Simulation summary

We ran HSE06 on r²SCAN geometries on a Ga atom (neighbours O at 1.85, 1.87 and 1.89 Å; nearest metal Zn at 2.84 Å; 1.78 Å from the defect) with the most spin in its sphere at an O vacancy (charge +1; the missing O was bonded to 2 Ga and 1 Zn; nearest metals Zn at 1.8 Å, Ga at 1.8 Å, Ga at 2.8 Å, Ga at 3.7 Å and In at 3.9 Å) in InGaZnO4 (amorphous, low density, 5.24 g/cm³) (remark: a learned potential made the glass; this form is never the stable one in HSE06) and found that its net s spin on the atom (in its PAW sphere) is 0.115 electrons, its net p spin on the atom (in its PAW sphere) is 0.118 electrons and its net d spin on the atom (in its PAW sphere) is 0.005 electrons.